DFT results

Compound	System	Theory	Remark	Result
adsorbate-free W (110) facet	surface W atom (bonded to 10 W, and to Si of the adsorbate; 0.1 Å above the adsorbate-free surface's top heavy atom) beside reacted SiH2Cl2 (split into SiH2 (on W) and 2 × Cl (on W)), coverage 0.88 × 10¹⁴ cm⁻²	RPBE ΔSCF on r²SCAN+rVV10 geometries	its lab check passed, but had no case like this; other products may be lower	core-level W 4f7/2 binding energy (from the Fermi level, calibrated to one measured line) 31.18 eV; core-level W 4f7/2 binding-energy shift (relative to the substrate's own line) -0.21 eV
substrate-free ZrO2 film 6 cation layers thick, cut parallel to the (001) plane of the tetragonal P42/nmc crystal	indexed with a = 3.6 Å, b = 3.6 Å, c = 5.2 Å, 2 × (O → 2 F) per 26 Å² surface cell on each side	HSE06 on r²SCAN+rVV10 geometries	not checked against measurements; it may have no barrier to the lower form; only metastable	surface energy (mean of both faces, relative to the crystal and free HF and H2O at 0 K) -0.85 J/m2; energy relative to the bulk monoclinic (P21/c) phase and free HF and H2O at 0 K -132.2 meV per cation; energy change from the bare film (per O replaced by 2 F, taking up HF and giving off H2O, negative if favorable) -1.709 eV; magnitude of the difference between its faces' vacuum levels 0.03 eV; change in ionisation energy from the bare film (from the bulk band edge, mean of both faces) 0.66 eV
rutile TiO2–SiO2 with (101) superlattice ordering	1 + 1 cation layers per period, relaxed at zero stress, P21	HSE06 on r²SCAN+rVV10 geometries	not checked against measurements	computed band gap 3.29 eV
hydroxylated (101) face of α-cristobalite SiO2 with 4.9 OH nm⁻² present as single silanols	band of the C-C stretch of CH2 bonded to C and Si (mixed with the C-C stretch of CH3 bonded to C; skeletal bend at Si bonded to C and three O; the higher in wavenumber of 2 such; one mode per cell) at the reacting site after the step O-H* + Si(nPr)(OMe)3 → O-Si(nPr)(OMe)2* + MeOH, supercell cross-section 1.6 nm²	PBEsol	not checked against measurements; the product may have lower forms	infrared intensity (per cell, field normal to the surface) 5.1 km/mol
Ge(111) surface with each topmost Ge atom bonded to one Cl atom	etch step (*Ge)3GeCl + HF(g) → (*Ge)3GeF + HCl(g) (HF replacing Cl), supercell cross-section 1.25 nm²	r²SCAN+rVV10	its k-points omit Γ, so the gap may be too wide	lowest unoccupied level of the slab (after the step, with any gaseous product gone, relative to vacuum) -4.99 eV
reaction SiBrI2(g) + e⁻ → SiBrI⁻(g) + I(g)	-	ωB97M-V//ωB97X-D3(BJ)	not checked against measurements	thermochemical threshold energy at 0 K -0.22 eV
bare (111) face of copper	reaction Hf(NMe2)4 → C8H23HfN4* + H* (by C-H scission; Hf(NMe2)4 = tetrakis(dimethylamido)hafnium) at a full inhibitor layer of HCOOH (bound by HCOOH → CHO2* + ½ H2; 6.7 per nm²), less one molecule per cell,, simulation cell cross-section 1.48 nm²	rev-vdW-DF2//r²SCAN+rVV10	not checked against measurements; the inhibitors move aside, over an unknown barrier	reaction energy (from the separated reactants to the adsorbed products) -1.59 eV
free pair of neutral molybdenum and mercury atoms	lowest potential curve found, separated-atom asymptote set to zero	scalar-relativistic LDA	not checked against measurements	interaction energy (0.9 Å apart) 435.0 eV; interaction energy (1 Å apart) 269.6 eV; interaction energy (1.1 Å apart) 171.2 eV; interaction energy (1.2 Å apart) 111.0 eV; interaction energy (1.3 Å apart) 73.34 eV; interaction energy (1.4 Å apart) 49.07 eV
GaN(10-10) with one NH2 adsorbed at each top-layer Ga site and one H at each top-layer N site	O atom (in ClMoO2; bonded to Mo) of the adsorbed product of the step N-H* + MoO2Cl2 → N-MoO2Cl* + HCl, coverage 1.01 × 10¹⁴ cm⁻²	PBEsol ΔSCF on r²SCAN+rVV10 geometries	its lab check passed, but had no case like this; the product may have lower forms; less sure, as electrons probably drifted into a level that the hole pulls down	core-level O 1s binding energy (from the vacuum level of the adsorbate-free surface, calibrated to one measured line) 534.81 eV
wet-etch step in which aqueous H3PO4 breaks the Si-N bond of SiH2(NH2)-NHSiH3 (a cluster representing high-hydrogen-content nitride or polysilazane)	with 3 extra explicit water molecules and 1 M etchant, via an associative route	ωB97M-V/C-PCM//B3LYP-D4	this method missed its lab check	Gibbs energy of the reactant complex relative to the separated reactants (25 °C) 2.8 kJ/mol; Gibbs energy of the first transition state relative to the separated reactants (Si-O forms, 25 °C) 11.7 kJ/mol; Gibbs energy of the first intermediate relative to the separated reactants (adduct, 25 °C) -37.8 kJ/mol; Gibbs energy of the second transition state relative to the separated reactants (2 H transfers, 25 °C) 7.2 kJ/mol; Gibbs energy of the second intermediate relative to the separated reactants (adduct, 25 °C) -28.6 kJ/mol; Gibbs energy of the product complex relative to the separated reactants (25 °C) -59.0 kJ/mol
ligand substitution [Ga(H2O)6]³⁺ + C2H3O3⁻ → [Ga(C2H3O3)(H2O)4]²⁺ + 2 H2O in water	ligand, in any protonation state: glycolate	r²SCAN-D4/SMD//B3LYP-D4 with no outer waters	the same calculation in ωB97M-V/SMD missed its lab check; the method's mean absolute error on like measurements is 8.8 log units	log10 of the binding constant at 25 °C 11.6
wurtzite AlN with Mg on 12.5% of the cation sites and Hf on 12.5% of the cation sites, with the dopants filling whole columns along c	stress-free, Al36Mg6Hf6N48 cell	LDA	-	static permittivity perpendicular to c (at fixed strain) 8.81; static permittivity along c (at fixed strain) 12.31